With DFT (PBEsol), we obtain for LaPrAg2O5 [Cm] (remark: doubtful: the cell and its end members may not have kept one structure) an energy of mixing ΔE_mix (reference states: La2Ag2O5 and Pr2Ag2O5, both in space group C2/m) of -13.18 meV/atom.